Calculated properties

Calculations on Ca1 Mg1 Tl1 (space group Pnma) with r²SCAN+rVV10 yield a D_calc of 5.51 g/cm3, an E_hull (compound itself excluded from the hull) of 12 meV/atom, an E_coh of 2.50 eV/atom and a density of states at the Fermi level of 0.62 per eV per atom.
With r²SCAN, we obtain for Sc3ZrO (space group P4/mmm) a D_calc of 4.26 g/cm3, an E_hull (compound itself excluded from the hull) of 110 meV/atom, an E_coh of 5.30 eV/atom and a density of states at the Fermi level of 1.02 per eV per atom.
With r²SCAN, we obtain for Mg3NiGa3 (space group C2/m) a D_calc of 4.53 g/cm3, an E_hull (compound itself excluded from the hull) of 33 meV/atom, an E_coh of 2.84 eV/atom and a density of states at the Fermi level of 0.33 per eV per atom.
Calculations on Mn3Ni5 (space group Cmmm) with r²SCAN yield a D_calc of 8.28 g/cm3, an E_hull (compound itself excluded from the hull) of 29 meV/atom, an E_coh of 4.34 eV/atom and a density of states at the Fermi level of 0.62 per eV per atom.